wurtzite GaN with Li on 4.17% of the cation sites and Nb on 4.17% of the cation sites, stress-free, one quasi-random Ga44Li2Nb2N48 cell; r2SCAN+rVV10 (remark: this method missed its lab check); ε_∞,⊥: 5.58; electronic contribution-only relative permittivity ε_∞,33, 3 ∥ c: 5.78
Y-doped wurtzite Al₀.₆₇Sc₀.₃₃N with Y on 8.33% of cation sites, (0001) film at +1% biaxial strain, one quasi-random Al28Sc16Y4N48 cell; LDA (remark: the same calculation in r2SCAN+rVV10 missed its lab check); ε_∞,⊥: 5.68; electronic contribution-only relative permittivity ε_∞,33, 3 ∥ c: 5.96
wurtzite Al0.75Sc0.25N with As on 2.08% of the anion sites, stress-free, one quasi-random Al36Sc12N47As cell; r2SCAN+rVV10 (remark: this method missed its lab check); ε_∞,⊥: 4.91; electronic contribution-only relative permittivity ε_∞,33, 3 ∥ c: 5.19
Zn-Sn co-doped wurtzite AlN with 8.33% Zn and 8.33% Sn on the cation sites, stress-free, one quasi-random Al40Zn4Sn4N48 cell; LDA (remark: the same calculation in r2SCAN+rVV10 missed its lab check); ε_∞,⊥: 4.87; electronic contribution-only relative permittivity ε_∞,33, 3 ∥ c: 5.18
B-doped wurtzite Al₀.₇₅Sc₀.₂₅N with B on 8.33% of cation sites, (0001) film at +3% biaxial strain, one quasi-random Al32Sc12B4N48 cell; LDA (remark: the same calculation in r2SCAN+rVV10 missed its lab check); ε_∞,⊥: 5.36; electronic contribution-only relative permittivity ε_∞,33, 3 ∥ c: 5.62
Be-Sn co-doped wurtzite AlN with 12.5% Be and 12.5% Sn on the cation sites, stress-free, one quasi-random Al36Be6Sn6N48 cell; HSE06 (remark: the same calculation in r2SCAN+rVV10 missed its lab check); ε_∞,⊥: 4.49; electronic contribution-only relative permittivity ε_∞,33, 3 ∥ c: 4.71
Zn-Ti co-doped wurtzite Al₀.₆₇Sc₀.₃₃N with 2.08% Zn and 2.08% Ti on the cation sites, stress-free, one quasi-random Al30Sc16TiZnN48 cell; GGA-PBEsol (remark: the same calculation in r2SCAN+rVV10 missed its lab check); ε_∞,⊥: 5.54; electronic contribution-only relative permittivity ε_∞,33, 3 ∥ c: 5.90
Y-doped wurtzite AlN with Y on 25% of cation sites, stress-free, one quasi-random Al36Y12N48 cell; HSE06 (remark: the same calculation in r2SCAN+rVV10 missed its lab check); ε_∞,⊥: 4.75; electronic contribution-only relative permittivity ε_∞,33, 3 ∥ c: 4.85
wurtzite-type Al₀.₇₅Sc₀.₂₅N substituted with calcium on 6.25% of the cation sites and compensating nitrogen vacancies on 2.08% of the nitrogen sites, stress-free, one quasi-random Al33Sc12Ca3N47 cell; r2SCAN+rVV10 (remark: this method missed its lab check); ε_∞,⊥: 4.93; electronic contribution-only relative permittivity ε_∞,33, 3 ∥ c: 5.16
Y-doped wurtzite AlN with Y on 4.17% of cation sites, stress-free, one quasi-random Al46Y2N48 cell; HSE06 (remark: the same calculation in r2SCAN+rVV10 missed its lab check); ε_∞,⊥: 4.25; electronic contribution-only relative permittivity ε_∞,33, 3 ∥ c: 4.41
Ga-doped wurtzite Al₀.₆₇Sc₀.₃₃N with Ga on 8.33% of cation sites, stress-free, one quasi-random Al28Sc16Ga4N48 cell; r2SCAN+rVV10 (remark: this method missed its lab check); ε_∞,⊥: 5.06; electronic contribution-only relative permittivity ε_∞,33, 3 ∥ c: 5.30
Al₀.₆₇Sc₀.₃₃N:As (wurtzite, 4.17% of anion sites substituted), stress-free, one quasi-random Al32Sc16N46As2 cell; HSE06 (remark: the same calculation in r2SCAN+rVV10 missed its lab check); ε_∞,⊥: 4.96; electronic contribution-only relative permittivity ε_∞,33, 3 ∥ c: 5.31
In-doped wurtzite GaN with In on 8.33% of cation sites, stress-free, one quasi-random Ga44In4N48 cell; HSE06 (remark: the same calculation in r2SCAN+rVV10 missed its lab check); ε_∞,⊥: 5.20; electronic contribution-only relative permittivity ε_∞,33, 3 ∥ c: 5.35
Zn₀.₆₇Mg₀.₃₃O:S (wurtzite, 4.17% of anion sites substituted), stress-free, one quasi-random Zn32Mg16O46S2 cell; r²SCAN (remark: the same calculation in r2SCAN+rVV10 missed its lab check); ε_∞,⊥: 3.73; electronic contribution-only relative permittivity ε_∞,33, 3 ∥ c: 3.80
In-doped wurtzite AlN with In on 16.7% of cation sites, (0001) film at -2% biaxial strain, one quasi-random Al40In8N48 cell; r2SCAN+rVV10 (remark: this method missed its lab check); ε_∞,⊥: 4.52; electronic contribution-only relative permittivity ε_∞,33, 3 ∥ c: 4.79
wurtzite AlN with Ge on 18.8% of the cation sites and compensating vacancies on 6.25% of the cation sites, stress-free, one quasi-random Al36Ge9N48 cell; r2SCAN+rVV10 (remark: this method missed its lab check); ε_∞,⊥: 4.41; electronic contribution-only relative permittivity ε_∞,33, 3 ∥ c: 4.57
Mg-Nb co-doped wurtzite GaN with 16.7% Mg and 8.33% Nb on the cation sites, stress-free, one quasi-random Ga36Mg8Nb4N48 cell; r2SCAN+rVV10 (remark: this method missed its lab check); ε_∞,⊥: 5.63; electronic contribution-only relative permittivity ε_∞,33, 3 ∥ c: 5.79
Sc-doped wurtzite GaN with Sc on 50% of cation sites, (0001) film at +1% biaxial strain, one quasi-random Ga24Sc24N48 cell; GGA-PBEsol (remark: the same calculation in r2SCAN+rVV10 missed its lab check); ε_∞,⊥: 6.46; electronic contribution-only relative permittivity ε_∞,33, 3 ∥ c: 6.81
B-doped wurtzite Al₀.₇₅Sc₀.₂₅N with B on 2.08% of cation sites, stress-free, one quasi-random Al35Sc12BN48 cell; LDA (remark: the same calculation in r2SCAN+rVV10 missed its lab check); ε_∞,⊥: 5.18; electronic contribution-only relative permittivity ε_∞,33, 3 ∥ c: 5.45
Zn-Zr co-doped wurtzite AlN with 12.5% Zn and 12.5% Zr on the cation sites, stress-free, one quasi-random Al36Zn6Zr6N48 cell; HSE06 (remark: the same calculation in r2SCAN+rVV10 missed its lab check); ε_∞,⊥: 4.75; electronic contribution-only relative permittivity ε_∞,33, 3 ∥ c: 4.97
wz-Al₀.₇₅Sc₀.₂₅N with Hf and compensating vacancies on 6.25% and 2.08% of the cation lattice sites, respectively, (0001) film at -1% biaxial strain, one quasi-random Al32Sc12Hf3N48 cell; LDA (remark: the same calculation in r2SCAN+rVV10 missed its lab check); ε_∞,⊥: 5.37; electronic contribution-only relative permittivity ε_∞,33, 3 ∥ c: 5.73
wurtzite GaN with Mg on 4.17% of the cation sites and O on 4.17% of the anion sites, stress-free, one quasi-random Ga46Mg2N46O2 cell; r2SCAN+rVV10 (remark: this method missed its lab check); ε_∞,⊥: 5.29; electronic contribution-only relative permittivity ε_∞,33, 3 ∥ c: 5.44
Nd-doped wurtzite AlN with Nd on 8.33% of cation sites, stress-free, one quasi-random Al44Nd4N48 cell; HSE06 (remark: the same calculation in r2SCAN+rVV10 missed its lab check); ε_∞,⊥: 4.49; electronic contribution-only relative permittivity ε_∞,33, 3 ∥ c: 4.63
In-doped wurtzite Al₀.₇₅Sc₀.₂₅N with In on 16.7% of cation sites, stress-free, one quasi-random Al28Sc12In8N48 cell; LDA (remark: the same calculation in r2SCAN+rVV10 missed its lab check); ε_∞,⊥: 5.52; electronic contribution-only relative permittivity ε_∞,33, 3 ∥ c: 5.80